Computed values

We ran MACE-MPA-0 (machine-learned potential) on Ag6InSn (P4/mmm) and found that its modulus of rigidity (Hill average) is 17.00 GPa, its Young's modulus E in the Hill approximation is 47.03 GPa, its single-crystal elastic constant C11 is 94.44 GPa, its single-crystal elastic constant C12 is 46.85 GPa, its single-crystal elastic constant C13 is 60.13 GPa and its single-crystal elastic constant C33 is 80.51 GPa.